Calculated properties

hybrid DFT (HSE06) predicts that Ca on Sn's site in rutile SnO2 in P42/mnm (in its lowest form at each charge) (remark: not checked against measurements) has a lowest principal value of the elastic dipole (positive if it expands the crystal) (charge -2, Fermi level at the valence band top) of 11.2 eV, a middle principal value of the elastic dipole (positive if it expands the crystal) (charge -2, Fermi level at the valence band top) of 18.2 eV and a highest principal value of the elastic dipole (positive if it expands the crystal) (charge -2, Fermi level at the valence band top) of 19.8 eV. DFT (r2SCAN) predicts that the germanium–iron complex (GeGa–FeGa) in GaN (ground-state configuration in each charge state) (remark: not checked against measurements) has a lowest principal value of the elastic dipole (positive if it expands the crystal) (charge 0) of 1.1 eV, a middle principal value of the elastic dipole (positive if it expands the crystal) (charge 0) of 2.1 eV and a highest principal value of the elastic dipole (positive if it expands the crystal) (charge 0) of 3.4 eV. HSEsol predicts that the vacancy–hafnium complex (VLa–HfAl) in rhombohedral LaAlO$_3$ (ground-state configuration in each charge state) (remark: rough, as the host's stress is far from linear; the supercell may bias an open shell's anisotropy; not checked against measurements) has a lowest principal value of the elastic dipole (positive if it expands the crystal) (charge -1, Fermi level at the valence band top) of 6.8 eV, a middle principal value of the elastic dipole (positive if it expands the crystal) (charge -1, Fermi level at the valence band top) of 24.0 eV and a highest principal value of the elastic dipole (positive if it expands the crystal) (charge -1, Fermi level at the valence band top) of 25.3 eV. DD-r2SCAN predicts that a niobium dopant on a gallium site (NbGa) in GaP (ground-state configuration in each charge state) (remark: not checked against measurements) has a lowest principal value of the elastic dipole (positive if it expands the crystal) (charge +1, Fermi level at the valence band top) of 4.4 eV, a middle principal value of the elastic dipole (positive if it expands the crystal) (charge +1, Fermi level at the valence band top) of 4.4 eV and a highest principal value of the elastic dipole (positive if it expands the crystal) (charge +1, Fermi level at the valence band top) of 6.3 eV. DD-r2SCAN predicts that the tin–nitrogen complex (SnIn–NO) in bixbyite In$_2$O$_3$ (ground-state configuration in each charge state) (remark: not checked against measurements) has a lowest principal value of the elastic dipole (positive if it expands the crystal) (charge 0) of -0.8 eV, a middle principal value of the elastic dipole (positive if it expands the crystal) (charge 0) of -0.7 eV and a highest principal value of the elastic dipole (positive if it expands the crystal) (charge 0) of 0.5 eV. hybrid DFT (HSE06) gives gold in an interstitial position ($\mathrm{Au_{i}}$) in α-quartz GeO$_2$ in P3$_1$21, no. 152 (in the lowest-energy configuration along its migration path) (remark: a rival form or path lies close; not checked against measurements) a lowest principal value of the elastic dipole (positive if it expands the crystal) (charge +1, Fermi level at the valence band top) of 3.1 eV, a middle principal value of the elastic dipole (positive if it expands the crystal) (charge +1, Fermi level at the valence band top) of 3.6 eV and a highest principal value of the elastic dipole (positive if it expands the crystal) (charge +1, Fermi level at the valence band top) of 6.5 eV. hybrid DFT (HSE06) predicts that the vacancy–vacancy complex (VSb–VGa) in GaSb (ground-state configuration in each charge state) (remark: not checked against measurements) has a lowest principal value of the elastic dipole (positive if it expands the crystal) (charge -2, Fermi level at the valence band top) of -19.5 eV, a middle principal value of the elastic dipole (positive if it expands the crystal) (charge -2, Fermi level at the valence band top) of -9.0 eV and a highest principal value of the elastic dipole (positive if it expands the crystal) (charge -2, Fermi level at the valence band top) of -7.2 eV. hybrid DFT (HSE06) gives a gold dopant on a silicon site (AuSi) in beta-SiC (ground-state configuration in each charge state) (remark: the spin is unsure; not checked against measurements) a lowest principal value of the elastic dipole (positive if it expands the crystal) (charge -1, Fermi level at the valence band top) of 10.6 eV, a middle principal value of the elastic dipole (positive if it expands the crystal) (charge -1, Fermi level at the valence band top) of 10.6 eV and a highest principal value of the elastic dipole (positive if it expands the crystal) (charge -1, Fermi level at the valence band top) of 18.7 eV. DFT (r2SCAN) predicts that the aluminum–aluminum complex (AlHf–AlHf) in m-HfO$_2$ (ground-state configuration in each charge state) (remark: not checked against measurements) has a lowest principal value of the elastic dipole (positive if it expands the crystal) (charge -2, Fermi level at the valence band top) of -21.7 eV, a middle principal value of the elastic dipole (positive if it expands the crystal) (charge -2, Fermi level at the valence band top) of -4.4 eV and a highest principal value of the elastic dipole (positive if it expands the crystal) (charge -2, Fermi level at the valence band top) of -1.5 eV. DD-r2SCAN predicts that the vacancy–gallium complex (VMg–GaMg) in MgO (ground-state configuration in each charge state) (remark: the supercell may bias an open shell's anisotropy; not checked against measurements) has a lowest principal value of the elastic dipole (positive if it expands the crystal) (charge +1, Fermi level at the valence band top) of -0.7 eV, a middle principal value of the elastic dipole (positive if it expands the crystal) (charge +1, Fermi level at the valence band top) of 1.6 eV and a highest principal value of the elastic dipole (positive if it expands the crystal) (charge +1, Fermi level at the valence band top) of 2.8 eV. hybrid DFT (HSE06) predicts that Ca on Ga's site next to F on O's site in β-Ga2O3 in C2/m (in its lowest form at each charge) (remark: not checked against measurements) has a lowest principal value of the elastic dipole (positive if it expands the crystal) (charge 0) of 12.5 eV, a middle principal value of the elastic dipole (positive if it expands the crystal) (charge 0) of 14.2 eV and a highest principal value of the elastic dipole (positive if it expands the crystal) (charge 0) of 17.4 eV. hybrid DFT (HSE06) predicts that nitrogen in an interstitial position ($\mathrm{N_{i}}$) in C-type Sc$_2$O$_3$ (in the lowest-energy configuration along its migration path) (remark: a rival form or path lies close; not checked against measurements) has a lowest principal value of the elastic dipole (positive if it expands the crystal) (charge +3, Fermi level at the valence band top) of 13.2 eV, a middle principal value of the elastic dipole (positive if it expands the crystal) (charge +3, Fermi level at the valence band top) of 16.6 eV and a highest principal value of the elastic dipole (positive if it expands the crystal) (charge +3, Fermi level at the valence band top) of 16.7 eV. hybrid DFT (HSE06) predicts that C on O's site next to Si on Zr's site in monoclinic ZrO2 in P21/c (in its lowest form at each charge) (remark: not checked against measurements) has a lowest principal value of the elastic dipole (positive if it expands the crystal) (charge -2, Fermi level at the valence band top) of 1.2 eV, a middle principal value of the elastic dipole (positive if it expands the crystal) (charge -2, Fermi level at the valence band top) of 8.6 eV and a highest principal value of the elastic dipole (positive if it expands the crystal) (charge -2, Fermi level at the valence band top) of 14.4 eV. hybrid DFT (HSE06) predicts that the nitrogen–yttrium complex ($\mathrm{N_{i}}$–$\mathrm{Y_{Al}}$) in AlN (ground-state configuration in each charge state) (remark: not checked against measurements) has a lowest principal value of the elastic dipole (positive if it expands the crystal) (charge +1, Fermi level at the valence band top) of 25.3 eV, a middle principal value of the elastic dipole (positive if it expands the crystal) (charge +1, Fermi level at the valence band top) of 28.3 eV and a highest principal value of the elastic dipole (positive if it expands the crystal) (charge +1, Fermi level at the valence band top) of 37.2 eV. DD-r2SCAN predicts that P on Si's site next to Ti on Si's site in beta-Si3N4 in P63/m (in its lowest form at each charge) (remark: the supercell may bias an open shell's anisotropy; not checked against measurements) has a lowest principal value of the elastic dipole (positive if it expands the crystal) (charge -2, Fermi level at the valence band top) of 12.8 eV, a middle principal value of the elastic dipole (positive if it expands the crystal) (charge -2, Fermi level at the valence band top) of 14.2 eV and a highest principal value of the elastic dipole (positive if it expands the crystal) (charge -2, Fermi level at the valence band top) of 29.3 eV. RPBE gives the vacancy–copper complex (VTa–CuTa) in rocksalt TaC in Fm$\bar{3}$m, no. 225 (in the lowest-energy configuration along its migration path) (remark: a rival form or path lies close; not checked against measurements) a lowest principal value of the elastic dipole (positive if it expands the crystal) of -7.9 eV, a middle principal value of the elastic dipole (positive if it expands the crystal) of -4.6 eV and a highest principal value of the elastic dipole (positive if it expands the crystal) of -4.3 eV. DFT-PBEsol gives germanium in an interstitial position ($\mathrm{Ge_{i}}$) in GaAs (in the lowest-energy configuration along its migration path) (remark: the same calculation in r2SCAN missed its lab check) a lowest principal value of the elastic dipole (positive if it expands the crystal) (charge 0) of 6.4 eV, a middle principal value of the elastic dipole (positive if it expands the crystal) (charge 0) of 9.7 eV and a highest principal value of the elastic dipole (positive if it expands the crystal) (charge 0) of 19.5 eV. DFT (r2SCAN) predicts that molybdenum in an interstitial position ($\mathrm{Mo_{i}}$) in θ-Al$_2$O$_3$ (in the lowest-energy configuration along its migration path) (remark: a rival form or path lies close; the supercell may bias an open shell's anisotropy; not checked against measurements) has a lowest principal value of the elastic dipole (positive if it expands the crystal) (charge +2, Fermi level at the valence band top) of -1.4 eV, a middle principal value of the elastic dipole (positive if it expands the crystal) (charge +2, Fermi level at the valence band top) of 18.0 eV and a highest principal value of the elastic dipole (positive if it expands the crystal) (charge +2, Fermi level at the valence band top) of 45.9 eV. DD-r2SCAN gives the germanium–aluminum complex (GeY–AlY) in cubic Y$_2$O$_3$ (ground-state configuration in each charge state) (remark: not checked against measurements) a lowest principal value of the elastic dipole (positive if it expands the crystal) (charge -1, Fermi level at the valence band top) of -11.2 eV, a middle principal value of the elastic dipole (positive if it expands the crystal) (charge -1, Fermi level at the valence band top) of -7.0 eV and a highest principal value of the elastic dipole (positive if it expands the crystal) (charge -1, Fermi level at the valence band top) of -4.5 eV. hybrid DFT (HSE06) gives the potassium–boron complex ($\mathrm{K_{i}}$–$\mathrm{B_{Si}}$) in α-quartz SiO$_2$ in P3$_2$21, no. 154 (ground-state configuration in each charge state) (remark: depends on the cell's size; not checked against measurements) a lowest principal value of the elastic dipole (positive if it expands the crystal) (charge 0) of -0.9 eV, a middle principal value of the elastic dipole (positive if it expands the crystal) (charge 0) of 3.8 eV and a highest principal value of the elastic dipole (positive if it expands the crystal) (charge 0) of 11.0 eV. DFT-PBEsol gives a platinum dopant on a zirconium site (PtZr) in cubic ZrN (remark: not checked against measurements) a lowest principal value of the elastic dipole (positive if it expands the crystal) of 5.4 eV, a middle principal value of the elastic dipole (positive if it expands the crystal) of 5.5 eV and a highest principal value of the elastic dipole (positive if it expands the crystal) of 10.3 eV. hybrid DFT (HSE06) predicts that Al on Hf's site next to Ta on Hf's site in HfZrO4 in Pc (an ordered alloy, in its lowest form at each charge) (remark: not checked against measurements) has a lowest principal value of the elastic dipole (positive if it expands the crystal) (charge 0) of -13.9 eV, a middle principal value of the elastic dipole (positive if it expands the crystal) (charge 0) of -11.4 eV and a highest principal value of the elastic dipole (positive if it expands the crystal) (charge 0) of -0.8 eV. hybrid DFT (HSE06) predicts that interstitial Pd in BN in F-43m (in the lowest form on its migration path) (remark: not checked against measurements) has a lowest principal value of the elastic dipole (positive if it expands the crystal) (charge 0) of 41.0 eV, a middle principal value of the elastic dipole (positive if it expands the crystal) (charge 0) of 45.7 eV and a highest principal value of the elastic dipole (positive if it expands the crystal) (charge 0) of 80.0 eV. hybrid DFT (HSE06) gives Sb on Si's site next to Se on Si's site in diamond cubic Si in Fd-3m (in its lowest form at each charge) (remark: the pair may not be bound) a lowest principal value of the elastic dipole (positive if it expands the crystal) (charge +2, Fermi level at the valence band top) of 8.6 eV, a middle principal value of the elastic dipole (positive if it expands the crystal) (charge +2, Fermi level at the valence band top) of 8.6 eV and a highest principal value of the elastic dipole (positive if it expands the crystal) (charge +2, Fermi level at the valence band top) of 15.8 eV. hybrid DFT (HSE06) predicts that the phosphorus–aluminum complex (PSi–AlSi) in hafnon (HfSiO$_4$) (ground-state configuration in each charge state) (remark: not checked against measurements) has a lowest principal value of the elastic dipole (positive if it expands the crystal) (charge 0) of 3.6 eV, a middle principal value of the elastic dipole (positive if it expands the crystal) (charge 0) of 3.6 eV and a highest principal value of the elastic dipole (positive if it expands the crystal) (charge 0) of 6.4 eV. DD-r2SCAN gives the vacancy–gallium complex (VGe–GaGe) in Ge (ground-state configuration in each charge state) (remark: the spin is unsure) a lowest principal value of the elastic dipole (positive if it expands the crystal) (charge -1, Fermi level at the valence band top) of -7.9 eV, a middle principal value of the elastic dipole (positive if it expands the crystal) (charge -1, Fermi level at the valence band top) of -4.3 eV and a highest principal value of the elastic dipole (positive if it expands the crystal) (charge -1, Fermi level at the valence band top) of -4.3 eV. DD-r2SCAN predicts that the fluorine–sodium complex ($\mathrm{F_{i}}$–$\mathrm{Na_{Ca}}$) in fluorite CaF$_2$ (ground-state configuration in each charge state) (remark: not checked against measurements) has a lowest principal value of the elastic dipole (positive if it expands the crystal) (charge 0) of 5.9 eV, a middle principal value of the elastic dipole (positive if it expands the crystal) (charge 0) of 6.8 eV and a highest principal value of the elastic dipole (positive if it expands the crystal) (charge 0) of 9.3 eV. DD-r2SCAN predicts that the vacancy–fluorine complex (VZr–FO) in zircon (ZrSiO$_4$) (ground-state configuration in each charge state) (remark: not checked against measurements) has a lowest principal value of the elastic dipole (positive if it expands the crystal) (charge -3, Fermi level at the valence band top) of 9.9 eV, a middle principal value of the elastic dipole (positive if it expands the crystal) (charge -3, Fermi level at the valence band top) of 12.3 eV and a highest principal value of the elastic dipole (positive if it expands the crystal) (charge -3, Fermi level at the valence band top) of 22.5 eV. DFT-PBEsol gives tantalum in an interstitial position ($\mathrm{Ta_{i}}$) in hexagonal La$_2$O$_3$ in P$\bar{3}$m1, no. 164 (in the lowest-energy configuration along its migration path) (remark: a rival form or path lies close; the supercell may bias an open shell's anisotropy; not checked against measurements) a lowest principal value of the elastic dipole (positive if it expands the crystal) (charge +2, Fermi level at the valence band top) of 5.9 eV, a middle principal value of the elastic dipole (positive if it expands the crystal) (charge +2, Fermi level at the valence band top) of 5.9 eV and a highest principal value of the elastic dipole (positive if it expands the crystal) (charge +2, Fermi level at the valence band top) of 16.0 eV. DD-r2SCAN predicts that the vacancy–vacancy complex (VCd–VCd) in CdTe (ground-state configuration in each charge state) (remark: the pair may not be bound; not checked against measurements) has a lowest principal value of the elastic dipole (positive if it expands the crystal) (charge -3, Fermi level at the valence band top) of -14.4 eV, a middle principal value of the elastic dipole (positive if it expands the crystal) (charge -3, Fermi level at the valence band top) of -12.4 eV and a highest principal value of the elastic dipole (positive if it expands the crystal) (charge -3, Fermi level at the valence band top) of -11.6 eV. hybrid DFT (HSE06) gives a chromium dopant on a zinc site (CrZn) in ZnO (ground-state configuration in each charge state) (remark: not checked against measurements) a lowest principal value of the elastic dipole (positive if it expands the crystal) (charge +2, Fermi level at the valence band top) of 3.4 eV, a middle principal value of the elastic dipole (positive if it expands the crystal) (charge +2, Fermi level at the valence band top) of 6.0 eV and a highest principal value of the elastic dipole (positive if it expands the crystal) (charge +2, Fermi level at the valence band top) of 6.0 eV.